DFT results

formula, system, theory, formation energy [eV/atom]
PdTa2TeS2Se3, sheet, MACE-MPA-0 (machine-learned potential), -0.69